| Compound | Symmetry | Case | Functional | Remark | Result |
|---|---|---|---|---|---|
| monoclinic La₄Sb₃S | P2/c | (101̄) surface | r²SCAN | on (10−1), N next to La, H to La and Sb | barrier to splitting adsorbed NH3 in r2SCAN 1.48 eV; barrier to splitting gaseous NH3 in r2SCAN 0.62 eV; energy of NH3's fragments side by side in r2SCAN 0.43 eV; transition-state energy for splitting NH3 in r2SCAN 0.62 eV |
| hexagonal FeNbGe | P6̄2m | (120) surface | r²SCAN | - | work function 3.75 eV |
| Ca4ZnIn3 | P4/mmm | - | r²SCAN | - | density 4.33 g/cm³; energy above competing phases 21 meV/atom; cohesive energy 2.62 eV/atom; states at Fermi level 0.42 per eV per atom |
| Ni4Pt5 | I4/mmm | - | r2SCAN+rVV10 | - | largest atomic moment 1.02 μB; magnetisation 0.54 T; size of the spin polarisation at Fermi level 59 %; lead of parallel spins over the best other order 6 meV per magnetic atom |
| monoclinic NbTeSe | P2₁/m | - | r2SCAN+D4 | - | shear modulus 22 GPa; Young's modulus 54 GPa |
| tetragonal NiBi₃₁O₃₂Se₁₆ | P4mm | - | HSE06 | - | calculated band gap 0.82 eV |
| orthorhombic SmCsSiS₄ | P2₁2₁2₁ | - | HSE06 | 4f levels left out | calculated band gap 3.89 eV |
| Y2Zn3 | Immm | (010) surface | r²SCAN | - | work function 3.80 eV |
| monoclinic HfCd₄Ag₈Si₃Te₈Se₈ | C2 | - | r2SCAN+rVV10 | - | formation energy -0.34 eV/atom |
| Pb3TiO6 | Cmc21 | - | G0W0 with spin-orbit coupling | - | calculated band gap 2.20 eV |
| rhombohedral La₃Ba₅Te₈ | R3̄m | (011̄2) surface | r²SCAN | on the BaLaTe2 side of (01−12), next to La | barrier to splitting adsorbed H2 in r2SCAN 0.90 eV; barrier to splitting gaseous H2 in r2SCAN 0.776 eV; energy of H2's fragments side by side in r2SCAN 0.20 eV; transition-state energy for splitting H2 in r2SCAN 0.78 eV |
| rhombohedral Zr₂₄Y₈BN₃₂ | R3m | treated as non-magnetic | r²SCAN | - | density 6.80 g/cm³; cohesive energy 6.91 eV/atom; states at Fermi level 0.233 per eV per atom |
| monoclinic ordered K₀.₅Li₀.₅Te | C2 | - | r2SCAN+rVV10 | - | density 3.99 g/cm³; energy above competing phases 94 meV/atom; cohesive energy 2.77 eV/atom |
| cubic Ga₁₂NiDy₄ | Im3̄m | - | r²SCAN | - | shear modulus 60 GPa; Young's modulus 146 GPa |
| monoclinic La₄B₆O₁₅ | C2/c | - | r²SCAN | without LO-TO splitting | highest zone-center phonon frequency 1155 cm-1 |
| orthorhombic ZrAg₂Cs₂Te₄ | C222 | - | DD-RSH-CAM with spin-orbit coupling | - | calculated excess of the least direct gap over the band gap by DD-RSH-CAM 0.37 eV |